First-principles data

We ran Slack's formula on r2SCAN's elastic constants on Ca2BiScO6 (space group P21/c, No. 14) and found that its Slack-model lattice thermal conductivity κ_L at 300 K is 8.9 W/(m·K).
We ran Slack's formula on r2SCAN+U's elastic constants on Sr2Co(SO3)3 (space group P-1, No. 2) and found that its Slack-model lattice thermal conductivity κ_L at 300 K is 1.0 W/(m·K).
We ran Slack's formula on r2SCAN's elastic constants on KAlSb4 (space group Pnma, No. 62) and found that its Slack-model lattice thermal conductivity κ_L at 300 K is 1.6 W/(m·K).
When SbSeI (space group Pnma, No. 62) is calculated with Slack's formula on r2SCAN+D3's elastic constants, the Slack-model lattice thermal conductivity κ_L at 300 K is 0.7 W/(m·K).
We ran Slack's formula on r2SCAN's elastic constants on KNbO2(SeO4)·H2O (space group P21/c, No. 14) and found that its Slack-model lattice thermal conductivity κ_L at 300 K is 0.6 W/(m·K).
When MgHgTe2 (space group P-4m2) is calculated with Slack's formula on r2SCAN+rVV10's elastic constants, the Slack-model lattice thermal conductivity κ_L at 300 K is 1.14 W/(m·K).
We ran Slack's formula on r2SCAN's elastic constants on CdBe4Te5 (space group I-4m2) and found that its Slack-model lattice thermal conductivity κ_L at 300 K is 5.1 W/(m·K).
We ran Slack's formula on r2SCAN's elastic constants on ZnHfN2 (space group P3m1, No. 156) and found that its Slack-model lattice thermal conductivity κ_L at 300 K is 19.2 W/(m·K).
When Ga2GeTe (space group I-42d, No. 122) is calculated with Slack's formula on r2SCAN's elastic constants, the Slack-model lattice thermal conductivity κ_L at 300 K is 6.8 W/(m·K).
We ran Slack's formula on r2SCAN+rVV10's elastic constants on CuMg2InS4 (space group Pmn21, No. 31) and found that its Slack-model lattice thermal conductivity κ_L at 300 K is 1.2 W/(m·K).
When K2NiF4-type Ba2SnO4 is calculated with Slack's formula on r2SCAN's elastic constants, the Slack-model lattice thermal conductivity κ_L at 300 K is 9.28 W/(m·K).
When CuMgVO4 (space group Cmcm) is calculated with Slack's formula on r2SCAN's elastic constants, the Slack-model lattice thermal conductivity κ_L at 300 K is 4.53 W/(m·K).